{"formula": "monoclinic hafnium oxide", "case": "carbon-lanthanum pair (C_O–La_Hf), on the O site with 3 Hf neighbours at a mean 2.08 Å, net spin 1 μB at charge +2 and 2 μB at charge +1, in a metastable form at charge +2", "xc": "HISS + one-dimensional multiphonon theory with HSE06 coupling", "remark": "it has rearranged away from the named sites; one charge is never the lowest (negative U); other routes probably dominate; such values missed their lab check badly, and real capture can be far faster", "direct non-radiative multiphonon capture cross-section for electrons at room temperature, defect initially in charge state +2 [cm²]": 3.1e-21}
{"formula": "amorphous oxide of In and Zn in the atomic ratio 1:3", "case": "O atom (bonded to 1 In and 3 Zn; 3.05 Å from the defect) at an O vacancy (charge +2; the missing O was bonded to 1 In and 3 Zn; nearest metals Zn at 2.4 Å, In at 2.4 Å, Zn at 2.5 Å, Zn at 2.7 Å and Zn at 2.9 Å)", "xc": "r²SCAN", "remark": "not checked against measurements; a learned potential made the glass; without the cell's charged background, about 0.2 eV higher per unit of positive charge; with the core hole its sign may differ", "initial-state O 1s core-level shift (CLS) from the mean O binding energy in the defect-free film [eV]": 0.32, "change in the atom's initial-state O 1s binding energy on introducing the defect [eV]": 0.34}
{"formula": "zinc-blende SiGe", "case": "manganese at an interstitial site (Mn_i), an ordered alloy, charge 0, spin 3/2, about C3v symmetry, nucleus: Si with 4 Ge at 2.40 Å, 9.91 Å from the atom with the most spin, mean of 3 alike", "xc": "DD-PBE0 on HSE06 geometries", "remark": "the ground state is unsure; the isotropic part lacks core polarization", "Fermi-contact hyperfine coupling a for silicon-29 [MHz]": 2.77, "²⁹Si anisotropic HFCC A_aniso (A∥ = A_iso + 2A_aniso) [MHz]": 0.10}
{"formula": "Si dangling bond with three Si back-bonds in the near-interface region of Si(001) covered by HfSiO4", "case": "0.5 Å into the Si from interface 2, the lower (001) face of Si against HfSiO4, total charge 0, reaction: Si-F + H2O → Si-OH + HF", "xc": "HSE", "remark": "one path at one site in one model; an end point may not be fully relaxed; not checked against measurements", "barrier for the forward reaction [eV]": 0.57, "energy of the transition state relative to the final state [eV]": 0.64, "energy difference between final and initial states, E_f − Ei [eV]": -0.07}
{"formula": "zircon (ZrSiO4)", "case": "rhodium-on-zirconium substitution (Rh_Zr)", "xc": "r²SCAN", "remark": "this charge state isn't settled", "shortest Rh–O separation, defect charge -2 [angstrom]": 2.21, "rhodium displacement from the lattice site in the -2 charge state [angstrom]": 0.15}
{"formula": "NbSi2 (niobium disilicide)", "sg": "P6_222", "case": "bound O–vacancy pair, with the vacancy on the Nb site,, O next to 3 Si", "xc": "r²SCAN", "O Bader charge [e]": -1.73, "volume of the O atom's Bader basin [Å^3]": 11.6}
{"formula": "a bilayer of SnSSe (Se-Sn-S from the bottom) on SnSe2 in AbC CaB stacking", "case": "sites lettered from the bottom, anions in capitals, strained to a common lattice", "xc": "rev-vdW-DF2", "remark": "not checked against measurements", "electrostatic potential of the top vacuum region relative to the bottom one [mV]": -317.7}
{"formula": "single Fe atom adsorbed at an A-type, square-microfaceted step of Hf(0001)", "xc": "transition-state theory on r²SCAN+rVV10 with PBEsol's prefactor", "remark": "this method missed its lab check on barriers; functionals disagree on its spin; the slab's magnetism may be an artefact", "terrace diffusion hop rate per path at 25 °C [s⁻¹]": 1.2e+11, "terrace diffusion hop rate per path at 100 °C [s⁻¹]": 2.7e+11}
{"formula": "clean MgO(100) surface", "case": "one impact of a neutral 50 eV Ar atom, incident along the normal, on a line that passes 1.09 Å from O at the top and 1.11 Å from Mg at the top, slab at 0 K, at the moment of the greatest force on the projectile", "xc": "r²SCAN molecular dynamics", "remark": "one trajectory, not a mean", "force on the incident particle [eV/Å]": 41.3, "distance between the projectile and the nearest Mg atom [angstrom]": 1.52, "depth of the impinging particle referenced to the topmost atom of the host (positive downwards) [angstrom]": -0.77}
{"formula": "HfSi2 (hafnium disilicide)", "sg": "Cmcm", "case": "C49 structure, axes c < a < b, in tension along [010], other stresses relaxed", "xc": "r²SCAN", "tensile stress (true) at 30% extension [GPa]": 15.7}
{"formula": "solid Al(C9H16NO2)3 (C9H16NO2 has SMILES CCOCCN=C(C)C=C(C)[O-])", "case": "molecular crystal, space group P21/c, 4 formula units per primitive cell, hypothetical packing copied from the Ga analogue", "xc": "PBE0-D4//rev-vdW-DF2", "remark": "the same calculation in rev-vdW-DF2 missed its lab check on differences between like compounds", "static energy of sublimation ΔE_sub, phonons and molecular vibrations excluded [kJ/mol]": 140.9, "molar enthalpy of sublimation at T = 298 K, taken as the electronic sublimation energy minus 2RT [kJ/mol]": 136.0, "D4 vdW part of the vibrationless sublimation energy [kJ/mol]": 162.0}
{"formula": "diamond (Fd-3m) with Sb on 0.781% of the C sites (1.4×10²¹ cm⁻³)", "case": "periodic array of neutral dopants, at the undoped r2SCAN lattice, no spin-orbit coupling", "xc": "r²SCAN", "remark": "the same calculation in HSE06 missed its lab check", "calculated doping-induced band gap change between the host-like band edges [eV]": -0.182}
{"formula": "gaseous SnCl4(PMe3)", "case": "name: tetrachloro(trimethylphosphine)tin", "xc": "G0W0@ωB97X-D3(BJ)//ωB97X-D3(BJ)", "ionisation energy of occupied level 1, counted from the highest, degenerate levels grouped [eV]": 10.0}
{"formula": "F-terminated m-ZrO2(-111) (18.0 F nm⁻²)", "case": "reaction Zr(THF)2* + 4 F* → Zr vacancy + ZrF4(THF)2(g) at a top Zr atom (originally bonded to 6 F; already out on the surface, 6.4 Å from its lattice site), in a rebuilt form of the surface, 1.33 nm² cell", "xc": "RPBE//r²SCAN+rVV10", "remark": "not checked against measurements; the last uptake includes an O atom's return to its site; the surface has many rebuilt forms, and lower ones may exist; the surface is metastable, as it has a lower form", "desorption energy (E_des) of the etch product [eV]": 0.57}
{"formula": "amorphous In-Ga-Zn-O (In:Ga:Zn = 1:4:1)", "case": "Ga atom (neighbours O at 1.84, 1.86, 1.87 and 1.89 Å; nearest metal Ga at 2.84 Å; 6.2 Å from the defect) at an O vacancy holding one H (charge 0; as H on metal; the missing O was bonded to 1 In, 1 Ga and 1 Zn; nearest metals Zn at 2.3 Å, Ga at 2.4 Å, In at 2.6 Å, Ga at 2.9 Å and Zn at 3.1 Å)", "xc": "HSE06 on r²SCAN geometries", "remark": "a learned potential made the glass; this form is never the stable one in HSE06", "integrated s spin density within the atom's PAW sphere [electrons]": 0.003, "p-orbital spin population in the atom's PAW sphere [electrons]": 0.002, "d contribution to the atomic spin moment inside the PAW sphere [electrons]": 0.001}
{"formula": "gaseous SnCp2", "case": "name: bis(cyclopentadienyl)tin", "xc": "binary-encounter-Bethe (BEB) theory on G0W0 levels//ωB97X-D3(BJ)", "remark": "not checked against measurements", "electron energy at the ionization cross section maximum [eV]": 66}
{"formula": "an O vacancy with added 2 H near the interface of amorphous Al2O3 on amorphous SiO2", "case": "1.7 Å into the amorphous SiO2 from interface 1", "xc": "HSE", "remark": "one site in one model; not checked against measurements", "binding energy of 2 H relative to free atoms (positive = bound), in charge state +2 before and after [eV]": 5.88, "binding energy of 2 H relative to free atoms (positive = bound), in charge state +1 before and after [eV]": 3.42, "binding energy of 2 H relative to free atoms (positive = bound), in charge state 0 before and after [eV]": 3.84, "passivation energy gain relative to 2 free H atoms (positive = bound), for a midgap Fermi level in a-Al2O3 [eV]": 5.86, "binding energy against dissociation into 2 free H atoms (positive = bound), at EF = EC of amorphous Al2O3 [eV]": 3.84}
{"formula": "fluorinated bixbyite In2O3(111), with 3.4 bridging F per nm²", "case": "Mo atom (in F5Mo; bonded to 5 F, and to O of the surface) of reacted MoF6 (split into F5MoO (with O from the slab, on In) and F (on In)), coverage 0.56 per nm²", "xc": "r²SCAN ΔSCF on r²SCAN+rVV10 geometries", "remark": "not checked against measurements; other products may be lower; less sure for a transition metal in a compound", "ΔBE_initial(Mo 3d5/2) vs. Mo bonded to 6 F in MoF6(g) [eV]": -1.76}
{"formula": "a-CaMgSi2O6", "case": "reaction Si-O + HF → Si-F + H-O of one molecule with one Si-O bond, at one 1.62 Å bond picked for a low transition state, with the attacked Si bonded to 4 O, and the leaving O to 1 Si and 2 Mg at angles of 110° and 120° to the bond, before the molecule comes", "xc": "r²SCAN+rVV10", "remark": "a learned potential made the glass", "QTAIM charge of the attacked Si center [e]": 3.23, "atoms-in-molecules (AIM) net charge of the leaving oxygen [e]": -1.64}
{"formula": "amorphous In-Ga-Zn-O (In:Ga:Zn = 1:3:2)", "case": "Ga atom (bonded to 4 O; 3.33 Å from the defect) at an O vacancy holding one H (charge -1; as H on metal; the missing O was bonded to 2 Ga and 1 Zn; nearest metals Ga at 1.5 Å, Ga at 1.7 Å, Zn at 2.3 Å, Ga at 3.2 Å and Ga at 3.3 Å)", "xc": "r²SCAN", "remark": "not checked against measurements; a learned potential made the glass; metals trap two of the electrons, and in HSE06 such forms are almost never as stable as charge +1; without the cell's charged background, about 0.2 eV higher per unit of positive charge; with the core hole its sign may differ", "initial-state Ga 1s core-level shift (CLS) from the mean Ga binding energy in the defect-free film [eV]": -0.19, "change in the atom's initial-state Ga 1s binding energy on introducing the defect [eV]": 0.07}
{"formula": "2H-molybdenum disulfide", "case": "fluorine-nitrogen pair (F_S–N_S), 2H polytype, at the measured lattice, charge 0, C3v symmetry, atom: the defect's F, with 3 Mo and 1 N as neighbours", "xc": "r²SCAN", "largest principal self-force constant with all other atoms frozen [eV/Å²]": 11.7, "intermediate principal value of the onsite force-constant tensor Φii (all other atoms clamped) [eV/Å²]": 3.14, "lowest eigenvalue of the single-atom Hessian (all other atoms frozen) [eV/Å²]": 3.07}
{"formula": "the aqueous cleavage of the Si-N bond of SiF3-N(SiH3)2 (a cluster model of silicon nitride) by HF2⁻", "case": "1 further explicit water, etchant at 1 mol/L, associative path", "xc": "ωB97M-V/C-PCM//B3LYP-D4", "remark": "this method missed its lab check; no saddle was found, so a constrained structure stands in for it; in ωB97M-V/SMD it lies below a neighboring minimum, so is no barrier from that side; with so few waters the separated reactants lie too high, so the etchant seems too reactive", "Gibbs energy of activation Δ‡G for TS1 measured from the isolated reactants (formation of the Si-F bond, 25 °C) [kJ/mol]": 35.4}
{"formula": "isolated V atom on a single MoTe2 layer", "xc": "GGA-PBEsol", "remark": "the same calculation in r2SCAN+rVV10 missed its lab check on metal adatoms; a closer site of lower spin may have been missed", "adsorption energy relative to the free atom (negative = bound) [eV]": -2.294}
{"formula": "F on O's site in amorphous In-Ga-Zn oxide (In:Ga:Zn = 2:1:1)", "case": "at an O site originally bonded to Zn at 1.99 Å, Zn at 2.02 Å, In at 2.15 Å, In at 2.17 Å", "xc": "HSE06 (relaxed in HSE06)", "remark": "a learned potential made the glass; not checked against measurements; one site in one model", "Fermi level, counted upwards from the conduction band minimum, at which the ion takes two electrons and parts into a neutral O vacancy and a distant ion (charge +1) [eV]": 0.69}
{"formula": "cubic boron nitride", "case": "interstitial germanium diffusion, path: the lowest for long-range travel, charge 0", "xc": "GGA-PBEsol", "remark": "not checked against measurements", "lowest principal component of the activation elastic dipole tensor, transition state minus the orientation average of the ground state (positive if the crystal expands) [eV]": -14.0, "second-largest eigenvalue of the migration dipole tensor P_sad − ⟨Pgs⟩, ground state averaged over its orientations, positive sign for dilation [eV]": -1.8, "largest eigenvalue of ΔPij = Pij(saddle) − ⟨Pij(ground state)⟩ averaged over orientations (positive for lattice expansion) [eV]": 12.3}
{"formula": "pristine (111) facet of Pt", "case": "ordered monolayer of the phosphonic acid C18H39O3P (R-PO(OH)2 → RPO3* + H2, R = octadecyl), 3.75 molecules per nm², 1 per cell", "xc": "BEEF-vdW on rev-vdW-DF2 geometries", "remark": "not checked against measurements", "reaction energy per molecule relative to the uncoated surface and gas-phase molecules (negative = favorable) [eV]": -0.58, "work function of the bare surface [eV]": 5.93}
{"formula": "gaseous GaCl2(NSi2H6)", "case": "name: dichloro(disilylamido)gallium", "xc": "G0W0@ωB97X-D3(BJ)//ωB97X-D3(BJ)", "remark": "not checked against measurements", "ionisation energy of occupied level 20, counted from the highest, degenerate levels grouped [eV]": 27.9}
{"formula": "hexagonal gallium nitride", "case": "rhenium-on-gallium substitution (Re_Ga), charge +2, spin 1, about C3v symmetry, nucleus: N with 1 Re at 1.94 Å and 3 Ga at 2.03 Å, 1.94 Å from the atom with the most spin", "xc": "HSE", "¹⁴N Fermi contact hyperfine constant [MHz]": -1.22, "¹⁴N dipolar HFCC A_dip (A∥ = A_iso + 2A_dip) [MHz]": -1.73, "quadrupolar coupling constant CQ for nitrogen-14 [MHz]": 0.61, "quadrupole asymmetry parameter": 0.00, "net spin within the atom's Voronoi cell [electrons]": 0.109, "p-orbital spin population in the atom's PAW sphere [electrons]": 0.046}
{"formula": "MoO(acac)2(OH) adsorbed on Mo(111)", "case": "acac: acetylacetonate", "xc": "rev-vdW-DF2", "remark": "this method missed its lab check; close to its periodic image, so may depend on the cell's size", "formation energy relative to Mo(s), CH4(g), H2O(g) and H2(g) [eV]": 2.36}
{"formula": "bare Rh(111)", "case": "Si atom (in C3H9Si; bonded to 3 C, and to Rh of the surface) of the adsorbed product of the step SiMe3(NMe2) → SiMe3* + NMe2*, coverage 1.01 per nm²", "xc": "r²SCAN on r²SCAN+rVV10 geometries", "remark": "the product may have lower forms", "atoms-in-molecules (AIM) charge on Si in the ground state [e]": 2.44, "net Bader charge of the core-ionized silicon atom, core-hole charge included [e]": 1.39, "adsorbate's uptake of Bader electrons in response to core ionisation (overstates the charge transfer)": 1.08}
{"formula": "amorphous In-Zn oxide (In:Zn = 1:2)", "case": "O atom (bonded to 1 In and 3 Zn; 3.80 Å from the defect) at interstitial H (charge +1; as a hydroxyl; nearest metals Zn at 2.4 Å, Zn at 2.5 Å, Zn at 2.6 Å, In at 2.7 Å and Zn at 3.0 Å)", "xc": "LAK on r²SCAN geometries", "remark": "such values missed their lab check; a learned potential made the glass", "¹⁷O quadrupole coupling constant (C_Q) [MHz]": 2.16}
{"formula": "cubic yttrium oxide", "sg": "Ia-3", "case": "aluminum-nitrogen pair (Al_Y–N_O), charge 0, spin 1/2, on the Y site with 6 O at a mean 2.28 Å, about C1 symmetry, nucleus: Al with 3 O at 1.84 to 1.88 Å and 1 N at 1.95 Å, part of the defect, 1.95 Å from the atom with the most spin", "xc": "HSE", "remark": "the isotropic part lacks core polarization", "smallest-magnitude principal value of the ²⁷Al hyperfine tensor [MHz]": -34.2, "²⁷Al principal hyperfine constant Aii (middle in magnitude) [MHz]": -35.1, "principal ²⁷Al hyperfine coupling of largest magnitude [MHz]": -36.7}